Calculated properties

When a boron substitutional on phosphorus in InP is calculated with DD-RSH-CAM, the distance from the B atom to its nearest neighbour, In (charge 0) is 2.27 Å, the displacement of the B atom from the lattice site (charge 0) is 0.09 Å, the distance from the B atom to its nearest neighbour, In (charge -1) is 2.26 Å, the displacement of the B atom from the lattice site (charge -1) is 0.03 Å, the distance from the B atom to its nearest neighbour, In (charge -2) is 2.24 Å and the displacement of the B atom from the lattice site (charge -2) is 0.03 Å.